Simulation summary

MoN (space group Pnma), H in an interstitial position, most stable site, H next to 3 Mo and 4 N
functional: DFT (r2SCAN)
vibrational energy ħω of H in the fixed host (lowest of three modes): 151 meV
vibrational energy ħω of H in the fixed host (middle of three modes): 154 meV
vibrational energy ħω of H in the fixed host (highest of three modes): 214 meV